Simulation summary

| Compound | Space group | Case | measured | Method | Remark | Result |
|---|---|---|---|---|---|---|
| K$_{2}$PaNpSe$_{4}$ | P2/m | - | - | r2SCAN+rVV10 | - | per-atom electron population of the occupied Np(5f) states 4.2; E$_{F}$-referenced center of mass of the occupied Np 5f partial DOS -1.38 eV; per-atom electron population of the occupied Se(4p) states 4.7; E$_{F}$-referenced center of mass of the occupied Se 4p partial DOS -3.79 eV |
| open-framework Si (Si24) | - | B$_\text{Si}$ center, 8f site at (0, 0.03, 0.09) | Si (Fd-3m): defect level above the valence band = 0.045 eV (for B, shallow acceptor), defect level above the valence band = 0.045 eV (for B, acceptor, -/0) | r2SCAN with HSE06 band edges | - | (1−/0) acceptor level above the valence band 0.03 eV; (1−/0) acceptor level below the conduction band 1.00 eV |
| TaFeCoPt | Pmmm | - | - | r2SCAN + SOC | - | magneto-crystalline anisotropy energy density K$_{MCA}$ 0.42 MJ/m³; MCA energy 0.070 meV per magnetic atom; anisotropy field 2.5 T; hardness parameter κ 1.72; upper limit of the energy product 35 kJ/m³ |
| Bi$_{2}$SiO$_{5}$(100)/Cu$_{3}$NbSe$_{4}$(110) stack | - | - | - | r2SCAN+rVV10 with HSE06 band edges | this method missed its lab check | conduction band discontinuity ΔE$_{c}$ (positive if higher in Bi$_{2}$SiO$_{5}$) -0.24 eV |
| FePt5P | P4/mmm | - | - | r2SCAN + SOC | - | orbital magnetic moment of iron with spins along c 0.006 μ_B; m$_{orb}$(Fe) for M ∥ a 0.044 μ_B |
| K2Mn3V2O8(CO3) | P63/m | - | - | r2SCAN + SOC | - | magneto-crystalline anisotropy energy density K$_{MCA}$ 0.045 MJ/m³; MCA energy 0.024 meV per magnetic atom |
| NiB(110) on top of CaTa$_{4}$O$_{11}$(10$\bar{1}$2) | - | - | - | r2SCAN+rVV10 | this method failed a lab check: work of separation | separation work 1.09 J/m^2 |
| LaYO$_{3}$(100)/PbBi$_{2}$S$_{4}$(001) stack | - | - | - | r2SCAN+rVV10 with HSE06 band edges | this method missed its lab check | conduction band discontinuity ΔE$_{c}$ (positive if higher in LaYO$_{3}$) 3.49 eV |
| Ba2SnSbAs | P21/m | - | - | r2SCAN + SOC | The undoped crystal's own electrons and holes change the coefficient by 10 μV/K or more up to 10¹⁹ per cm³ at 300 K, up to 10²⁰ at 600 K and up to 10²⁰ at 900 K, and the second set's often at heavier doping and lower temperature too. Those values, of which some even have their sign reversed, hang on the gap, and on giving electrons and holes the same relaxation time. r2SCAN usually makes a gap too narrow. HSE06 gives these bands a gap of 0.28 eV | intrinsic thermopower along the third most conductive direction at 300 K 6 μV/K |
| TiFeRhSn | F$\bar{4}$3m | - | - | r2SCAN + SOC | - | orbital magnetic moment of iron with spins along c 0.038 μ_B; orbital magnetic moment of rhodium with spins along c 0.016 μ_B; m$_{orb}$(Fe) for M ∥ a 0.041 μ_B; m$_{orb}$(Rh) for M ∥ a 0.007 μ_B |
| CaMnRuO$_{6}$ | P312 | - | - | r2SCAN+U | - | Ca root mean square displacement (1D RMSD) at 0 K 0.051 Å; Mn root mean square displacement (1D RMSD) at 0 K 0.040 Å; Ru root mean square displacement (1D RMSD) at 0 K 0.034 Å; O root mean square displacement (1D RMSD) at 0 K 0.057 Å |
| CoNi$_{2}$Pt$_{8}$ | C2/m | - | - | r2SCAN + SOC | - | μ$_{orb}$ of Co (spins ∥ b) 0.045 μ_B; μ$_{orb}$ of Ni (spins ∥ b) 0.009 μ_B; orbital contribution to the Co magnetic moment with spins oriented along [0.22 0 1] 0.052 μ_B; orbital contribution to the Ni magnetic moment with spins oriented along [0.22 0 1] 0.026 μ_B |